Calculated properties

Q: What does PET-OMAD-S (machine-learned potential) give for Al10MoW (P312, #149)?
A: The lowest optical phonon frequency at Γ (imaginary shown as negative) is 126.3 cm^-1.

Task: estimate the MACE-MPA-0+D3(BJ) (machine-learned potential) result for AlSi2NbO8 (I-4m2, #119).
Answer: lowest optical phonon frequency at Γ (imaginary shown as negative) 53.69 cm^-1

Q: What does DFT (PBE) give for LiCNS (P63mc, #186)?
A: The lowest optical phonon frequency at Γ (imaginary shown as negative) is 30.61 cm^-1.

Q: What does DFT (PBE) give for anti-CdI2-type dititanium monoxide (biaxially strained by -4.5% in the (0001) plane, cell otherwise fixed)?
A: The lowest optical phonon frequency at Γ (imaginary shown as negative) is 181.2 cm^-1.

Task: estimate the EAM (force field) result for Al3CuPt (P3m1, #156) (biaxially strained by +2% in the (0001) plane, cell otherwise fixed) (remark: doubtful: it relaxed to a cell whose proportions differ from the given one's by over 8%).
Answer: lowest optical phonon frequency at Γ (imaginary shown as negative) 57.06 cm^-1

Task: estimate the DFT (PBE) result for Sn2AuAg5 (Pmm2, #25).
Answer: lowest optical phonon frequency at Γ (imaginary shown as negative) 47.91 cm^-1

Q: What does GFN1-xTB (tight binding) give for AlInPAs (P3m1, #156)?
A: The lowest optical phonon frequency at Γ (imaginary shown as negative) is 16.81 cm^-1.

Task: estimate the PET-OMat-S (machine-learned potential) result for A15 AuZr3 (Pm-3n, #223).
Answer: lowest optical phonon frequency at Γ (imaginary shown as negative) 83.13 cm^-1